First-principles data

low-density non-crystalline InGaZnO4 (mass density 5.53 g/cm³), In atom (neighbours O at 2.03, 2.14, 2.18 and 2.25 Å; nearest metal Zn at 2.96 Å; 1.88 Å from the defect) with the most spin in its sphere at an O vacancy (charge +1; the missing O was bonded to 2 In and 2 Zn; nearest metals In at 1.9 Å, In at 2.2 Å, Zn at 2.4 Å, Zn at 3.1 Å and Zn at 3.6 Å) | LAK on r2SCAN geometries (remark: a learned potential made the glass; this form is never the stable one in HSE06) | site-projected s spin magnetisation (PAW sphere) 0.090 electrons | spin-up minus spin-down p occupancy of the atom's PAW sphere 0.076 electrons | on-site d spin population (PAW sphere) 0.005 electrons
amorphous In-Ga-Zn oxide (In:Ga:Zn = 1:3:6), H atom (neighbours Ga at 1.73 Å (which has 3 O), Zn at 1.73 Å (4 O); nearest O at 2.61 and 2.62 Å) at an O vacancy holding one H (charge 0; as H on metal; the missing O was bonded to 2 Ga and 1 Zn; nearest metals Ga at 1.8 Å, Zn at 2.0 Å, Ga at 2.4 Å, Zn at 2.5 Å and Zn at 3.1 Å) | r²SCAN (remark: a learned potential made the glass; it may ionize in a larger cell; this form is never the stable one in HSE06) | site-projected s spin magnetisation (PAW sphere) 0.041 electrons
amorphous In-Ga-Zn oxide (In:Ga:Zn = 2:3:1), Ga atom (neighbours O at 1.88, 1.88 and 1.88 Å; nearest metal Ga at 3.01 Å; 2.19 Å from the defect) with the most spin in its sphere at an O vacancy (charge +1; the missing O was bonded to 2 Ga and 1 Zn; nearest metals Ga at 1.8 Å, Zn at 2.1 Å, Ga at 2.2 Å, Zn at 2.8 Å and Ga at 3.2 Å) | r²SCAN (remark: a learned potential made the glass; it may ionize in a larger cell; this form is never the stable one in HSE06) | site-projected s spin magnetisation (PAW sphere) 0.134 electrons | spin-up minus spin-down p occupancy of the atom's PAW sphere 0.092 electrons | on-site d spin population (PAW sphere) 0.005 electrons
amorphous In-Ga-Zn oxide (In:Ga:Zn = 3:2:1), In atom (neighbours O at 2.04, 2.05, 2.12 and 2.34 Å; nearest metal Ga at 3.15 Å; 2.19 Å from the defect) at an O vacancy (charge +1; the missing O was bonded to 2 In and 2 Ga; nearest metals Ga at 1.8 Å, Ga at 1.9 Å, In at 2.2 Å, In at 2.4 Å and Ga at 3.5 Å) | HSE06 on r2SCAN geometries (remark: a learned potential made the glass; this form is never the stable one in HSE06) | site-projected s spin magnetisation (PAW sphere) -0.001 electrons | spin-up minus spin-down p occupancy of the atom's PAW sphere 0.000 electrons | on-site d spin population (PAW sphere) 0.002 electrons
amorphous multicomponent oxide with In, Ga and Zn cations in a mole ratio of 1:1:2, O atom (neighbours Ga at 1.86 Å (which has 4 O), In at 2.12 Å (5 O), In at 2.13 Å (5 O); 2.89 Å from the defect) at an O vacancy (charge +1; the missing O was bonded to 2 In and 2 Zn; nearest metals Zn at 1.8 Å, In at 2.2 Å, In at 2.5 Å, Zn at 2.6 Å and Ga at 3.3 Å) | LAK on r2SCAN geometries (remark: a learned potential made the glass; this form is never the stable one in HSE06) | site-projected s spin magnetisation (PAW sphere) 0.009 electrons | spin-up minus spin-down p occupancy of the atom's PAW sphere 0.064 electrons
amorphous InZnO_x (In/Zn = 1/2), O atom (neighbours In at 2.16 Å (which has 4 O), In at 2.25 Å (6 O), In at 2.37 Å (6 O), In at 2.44 Å (6 O); 2.66 Å from the defect) at an O vacancy (charge +1; the missing O was bonded to 2 In and 2 Zn; nearest metals In at 1.8 Å, Zn at 2.0 Å, In at 2.6 Å, Zn at 3.0 Å and Zn at 3.0 Å) | r²SCAN (remark: a learned potential made the glass; this form is never the stable one in HSE06) | site-projected s spin magnetisation (PAW sphere) 0.004 electrons | spin-up minus spin-down p occupancy of the atom's PAW sphere 0.090 electrons
amorphous GaZnO_x (Ga/Zn = 5/1), H atom (no metal; nearest O at 2.62 and 2.70 Å; H at 0.746 Å) at an O vacancy holding two H (charge +1; as H2; the missing O was bonded to 3 Ga; nearest metals Ga at 1.7 Å, Ga at 2.6 Å, Ga at 2.8 Å, Ga at 2.9 Å and Ga at 3.4 Å) | HSE06 on r2SCAN geometries (remark: a learned potential made the glass; this form is never the stable one in HSE06) | site-projected s spin magnetisation (PAW sphere) 0.003 electrons
amorphous In-Ga-Zn oxide (In:Ga:Zn = 1:4:1), O atom (neighbours Ga at 1.81 Å (which has 3 O), Ga at 2.09 Å (5 O), In at 2.09 Å (5 O); 3.63 Å from the defect) at interstitial H (charge 0; as a hydroxyl; nearest metals Ga at 2.1 Å, Ga at 2.4 Å, Zn at 2.4 Å, Ga at 2.6 Å and Ga at 3.3 Å) | r²SCAN (remark: a learned potential made the glass; it may ionize in a larger cell; this form is never the stable one in HSE06) | site-projected s spin magnetisation (PAW sphere) 0.005 electrons | spin-up minus spin-down p occupancy of the atom's PAW sphere 0.075 electrons